With r2SCAN+rVV10, we obtain for perovskite CaHfO3 ((001) film at +3% biaxial strain, space group P21/m) (remark: not checked against measurements) an average Ca bond length of 2.489 angstrom, a shortest nearest-neighbour bond length at Ca sites of 2.360 angstrom, an ECoN(Ca) of 6.4, a largest calcium shift from the ideal position of 0.29 angstrom, an average Hf bond length of 2.100 angstrom and a shortest nearest-neighbour bond length at Hf sites of 2.054 angstrom.

Calculations on CaTiO3 perovskite ((001) film at +2% biaxial strain, space group Pmn21) with r2SCAN+rVV10 (remark: not checked against measurements) yield an average Ca bond length of 2.485 angstrom, a shortest nearest-neighbour bond length at Ca sites of 2.306 angstrom, an ECoN(Ca) of 7.7, a largest calcium shift from the ideal position of 0.26 angstrom, an average Ti bond length of 1.948 angstrom and a shortest nearest-neighbour bond length at Ti sites of 1.885 angstrom.